clean Ni(111), surface Ni atom (bonded to 2 H and 9 Ni; 0.1 Å above the adsorbate-free surface's top heavy atom) beside the adsorbed product of the step H2 → H* + H* (H2 dissociates at a bond to H), adsorption density 1.20 nm⁻² by r²SCAN ΔSCF on r²SCAN+rVV10 geometries (remark: its calibration, in a metal, may not carry over; the product may have lower forms; about the mean of a spin-split line) => Ni 2p3/2 core-level binding energy relative to EF (calibrated against one experimental peak) 852.08 eV
amorphous In-Ga oxide (In:Ga = 1:5), Ga atom (bonded to 5 O; to 4 O without the defect; 2.32 Å from the defect) at interstitial H (charge -1; as a hydroxyl; nearest metals Ga at 2.3 Å, Ga at 2.5 Å, Ga at 2.6 Å, Ga at 2.7 Å and Ga at 2.9 Å) by DFT-r2SCAN (remark: not checked against measurements; a learned potential made the glass; metals trap two of the electrons, and in HSE06 such forms are almost never as stable as charge +1; includes a lasting rearrangement of the glass; without the cell's charged background, about 0.2 eV higher per unit of positive charge; with the core hole its sign may differ) => initial-state Ga 1s core-level binding energy shift relative to the Ga average in the defect-free film -0.23 eV, initial-state ΔBE(Ga 1s) vs. the same atom without the defect -0.39 eV